Calculated properties

Within r2SCAN, C1 Ca2 Fe2 Ge2 (#12) is found to have a density of states N(E) averaged over approximately E_F ± 0.2 eV of 0.428 states/eV per atom.
Within PET-OMAD-S (machine-learned potential), Ge1 Ta2 (#140) (remark: without LO-TO splitting) is found to have a maximum zone-center phonon frequency (no LO-TO splitting) of 302 cm^-1.
InGa3AsSb3 (R3m) (-4.5% biaxial strain in the (0001) plane, other dimensions held) was studied in PBEsol (remark: without LO-TO splitting), where its maximum zone-center phonon frequency (no LO-TO splitting) equals 266 cm^-1.
Within MACE-MPA-0 (machine-learned potential), K2CuIrH6 (P-3m1) is found to have a volume per atom of 14.1 Å³/atom.